When orthorhombic V$_2$O$_5$ in Pmmn (-3.6% biaxial strain in the (001) plane) is calculated with DFT (PBEsol) (remark: doubtful), the mean electron mass is 3.53 electron masses.
When ScPb$_2$SbO$_6$ in Imm2 (-2.4% biaxial strain in the (100) plane, other dimensions held) is calculated with AM05, the hole mass (harmonic mean over directions) is 0.610 m_e.